{"formula": "3C-SiC", "sg": "F-43m", "case": "Al on Si's site next to B on Si's site, 3C polytype, charge -1, Cs symmetry, local vibrational mode: the 2nd highest of 2, mainly a stretch of C-B, in a phonon gap", "xc": "r²SCAN", "fraction of the mode's kinetic energy on a C atom 1.74 Å from the defect's B atom": 0.53, "fractional contribution of the defect's boron atom to the kinetic energy of the mode": 0.18, "fraction of the mode's kinetic energy on a C atom 1.68 Å from the defect's B atom": 0.04, "fraction of the mode's kinetic energy on a C atom 1.73 Å from the defect's B atom": 0.03}
{"formula": "α-cristobalite SiO2(101) with a single-silanol surface concentration of 4.9 × 10¹⁴ cm⁻²", "case": "reaction O-Al(iBu)2* + H → O-Al(iBu)* + isobutane (ligand's removal by a hydrogen atom; following O-H* + Al(iBu)3 → O-Al(iBu)2* + isobutane; the grafted Al is bonded to one O and one OH of the surface), computational cell spanning 1.63 nm^2", "xc": "r2SCAN+rVV10", "remark": "not checked against measurements; a lower path may exist", "energy barrier relative to the adsorbed reactants [eV]": 0.68, "ETS relative to the separated reactants [eV]": 0.58, "activation barrier for the reverse reaction, starting from the adsorbed products [eV]": 1.76, "overall barrier height including desorption, max(Ej − Ei) over all states i and later states j [eV]": 0.68}
{"formula": "amorphous phase of In-Ga-Zn-O with 1:3:2 cation stoichiometry", "case": "nearest metal to an H on metal at interstitial H (charge -1)", "xc": "HSE06 on r2SCAN geometries", "remark": "such values missed their lab check, which had only other elements; a learned potential made the glass; some sites include a lasting rearrangement of the glass; most sites probably have a lower form", "mean absolute ¹¹⁵In NQCC (C_Q) for 5 sites occupied by In [MHz]": 255, "minimum magnitude of the ¹¹⁵In quadrupolar coupling constant C_Q over 5 In sites [MHz]": 83, "¹¹⁵In nuclear quadrupole coupling constant C_Q (absolute value, maximum over 5 indium sites) [MHz]": 400, "1σ scatter of absolute ¹¹⁵In C_Q values over 5 sites occupied by In [MHz]": 123}
{"formula": "(2×1)-reconstructed Ge(100) surface with each dimer atom capped by a single Br", "case": "etch step (*Ge)2(*GeBr)GeBr + Br2(g) → (*Ge)(*GeBr)GeBr2 + *GeBr (Br2 breaking the Ge-Ge back bond), lateral cell size: 1.28 nm²", "xc": "r2SCAN+rVV10", "length of the shorter of the two Ge-Br bonds formed, in the product [Å]": 2.35, "d(Ge-Br) of the newly formed bond in the product, longer of two [Å]": 2.39}
{"formula": "AlAs", "sg": "F-43m, cubic", "case": "knocked-on arsenic atom, struck atom bonded to 4 Al, 32.6 eV transferred, single event, 144 atoms per cell, 0 K, initial momentum ~3° off [110] and 33° off the direction to a bonded atom, As lying 4.0 Å downrange at a lateral offset of 0.2 Å", "xc": "r2SCAN molecular dynamics", "potential energy relative to the perfect crystal at 6.18 fs [eV]": 1.94, "potential energy relative to the perfect crystal at 8.74 fs [eV]": 3.82, "potential energy relative to the perfect crystal at 12.78 fs [eV]": 6.45, "potential energy relative to the perfect crystal at 18.66 fs [eV]": 6.36, "potential energy relative to the perfect crystal at 26.61 fs [eV]": 9.16, "potential energy relative to the perfect crystal at 40.96 fs [eV]": 13.11}
{"formula": "wurtzite AlN", "case": "Pd substituting for Al, spin state with total moment 2 μB for defect charge +1 and 3 μB for defect charge 0", "xc": "r²SCAN", "remark": "this method missed its lab check", "(+/0) CTL above the VBM [eV]": 0.78, "(+/0) CTL below the CBM [eV]": 4.13}
{"formula": "clean Si(001) 2×1 surface terminated by two atomic layers of Ge", "case": "neutral Te atom on Si's site, 2.36 nm² simulation cell", "xc": "r2SCAN+rVV10", "remark": "this method missed its lab check; may include the trapping of the dopant's carrier", "segregation energy from the ninth to the third atomic layer (between the dimer rows), negative if favourable [eV]": -0.96, "energy of the atom in the sixth layer relative to the ninth layer [eV]": -0.18}
{"formula": "H-terminated Si(110) (apart from the reaction site)", "case": "gain peak (mostly the Si-H stretch of SiH bonded to three Si) in the infrared difference spectrum (after less before, reacting groups only, field normal to the surface, 20 cm-1 line width) of the step SiH2Cl2(g) → SiH2Cl* + Cl* (at two bonded surface atoms (bare Si and bare Si)), slab model with a cell area of 1.3 nm²", "xc": "r2SCAN+rVV10", "remark": "not checked against measurements; the product may have lower forms", "increase in IIR per cell, reported as one line of the same peak amplitude [km/mol]": 6.8}